Computed values

According to r2SCAN+U, CoLa2NiO6 (space group #14) has a bulk elastic modulus of 166 GPa.